DFT results

When substitutional lead on the zinc site in wurtzite zinc monoxide (space group P63mc, #186) (charge +1, spin 1/2, about C3v symmetry, nucleus: Zn with 4 O at 1.94 to 2.00 Å, 3.34 Å from the atom with the most spin, mean of 6 alike) is calculated with r2SCAN on HSE06 geometries, the quadrupole coupling constant of ⁶⁷Zn is 9.23 MHz and the net spin within the atom's Voronoi cell is 0.002 electrons.